Computed values

Bi2CdGeO6 (space group P21/c) / DFT (r2SCAN) / ΔHf -1.49 eV per atom
K2Zn3SiAs4 (space group C222) / r²SCAN shifted to the HSE06 gap / calculated absorption threshold measured from the band-gap energy 0.65 eV / photon energy at which the direct absorption coefficient reaches 10 μm⁻¹ 2.63 eV / linear absorption coefficient (direct transitions, 589 nm) 2.0 per μm / ideal PCE at 0.5 μm absorber thickness (direct transitions only) 17.6 %
AgGa4Al3 intermetallic (space group C2/m) / DFT (r2SCAN) / reflectance at a wavelength of 450 nm 87 % / reflectance at a wavelength of 550 nm 86 % / reflectance at a wavelength of 633 nm 86 % / reflectance at a wavelength of 650 nm 86 %
manganese chromium oxide Mn13Cr3O32 (space group C2/m) / r²SCAN+U / average electron effective mass 8.30 m_e
Tl3Zn2F7 (space group I4/mmm) / DFT (r2SCAN) / ΔHf -2.27 eV per atom
CsV3O6(SeO3)2 (space group P63) / DFT (r2SCAN) / calculated E_gap 2.82 eV
Ni6Ge2Sb (space group P-62m) / DFT (r2SCAN) / volume 12.6 Å³/atom
RbKGeSeS2 (space group C2/m) / r²SCAN+rVV10 / distance to the convex hull 5 meV per atom / cohesive energy 3.53 eV per atom / mass density 3.13 g/cm3
Rb2LiRuBr6 (space group C2/m) / r²SCAN+rVV10 / electron effective mass for density of states calculations 9.2 m_e / effective density of states in the conduction band at room temperature 7e+20 cm⁻³ / CB1–CB2 separation within the CBM spin channel 0.96 eV / hole effective mass 4.9 m_e / mdh* 5.6 m_e / effective DOS Nv (T = 300 K) 3.4e+20 cm⁻³
rubidium uranium hafnium telluride Rb3U2HfTe6 (space group C2/m) / r²SCAN+rVV10 / unsigned on-site spin magnetic moment (U, w/ SOC) 2.64 μ_B / unsigned on-site spin magnetic moment (Hf, w/ SOC) 0.37 μ_B
TiNbPt2 intermetallic (space group P4/mmm) / DFT (r2SCAN) / saturation magnetisation μ_0M_s 0.13 T / spin polarization P at the Fermi energy 11 %
cerium rhodium germanide Ce3Rh2Ge2 (space group Pbcm) / DFT (r2SCAN) / total magnetic moment per atom 0.00 μ_B/atom